Simulation summary

According to HSE06 on r2SCAN+rVV10 geometries, tetragonal Hf0.5Zr0.5O2 (P42/nmc) doped with nitrogen on 3.12% of the anion sites, charge-balanced by oxygen vacancies on 1.56% of the O sites (coherent with the (111) plane of the polar phase at -2% biaxial strain, in its own most stable orientation, one SQS supercell (Hf16Zr16O61N2)) (remark: not checked against measurements) has a top of the occupied states relative to that of the polar orthorhombic Pca2_1 film, anion-aligned of 0.13 eV and a conduction band edge relative to that of the polar Pca21 film, with levels aligned at the anions of 0.66 eV.